Calculated properties

formula & case & method & remark & Si-O bond length (min) [Å] & length of the longest silicon–oxygen bond [Å] & surface–adsorbate Si–O bond length [Å] \\
\hline
(101)-oriented α-cristobalite SiO2 with surface concentrations of 2.4 × 10¹⁴ OSi(CH3)3/cm² and 2.4 × 10¹⁴ OH/cm² & surface Si atom (bonded to 3 O, and to O of the adsorbate; 3.8 Å below the adsorbate-free surface's top heavy atom) beside adsorbed atomic O, areal coverage of 0.61 per square nanometer & r2SCAN+rVV10 & one of several forms of this termination; at best metastable, as a reacted form is lower; a bond of the surface opens & 1.60 & 1.61 & 1.68 \\